First-principles data

amorphous InGaZnO4 of low density (4.75 g/cm³), O atom (bonded to 2 In and 1 Ga at 1.81 to 2.12 Å), defect-free, quenched sample 8 by LAK on r²SCAN geometries (remark: such values missed their lab check; a learned potential made the glass) -> quadrupole coupling C_Q of ¹⁷O 4.23 MHz